Computed values

Task: estimate the PBE0-D3(BJ)//ωB97X-D3(BJ) result for the gas-phase reaction NbBr5 + HI → NbBr4I + HBr (remark: the same calculation in ωB97M-V missed its lab check on transition metals' reaction enthalpies).
Answer: reaction enthalpy at 298 K 5.0 kJ/mol

Task: estimate the ωB97M-V//ωB97X-D3(BJ) result for the gas-phase conversion of SiHCl3 to SiH3SiHCl2 via silylation by SiH4 with release of HCl (remark: not checked against measurements).
Answer: reaction enthalpy at 298 K 101.0 kJ/mol, Gibbs energy of reaction at 100 °C and 1 bar 93.5 kJ/mol, Gibbs energy of reaction at 200 °C and 1 bar 91.6 kJ/mol, Gibbs energy of reaction at 300 °C and 1 bar 89.5 kJ/mol and Gibbs energy of reaction at 400 °C and 1 bar 87.3 kJ/mol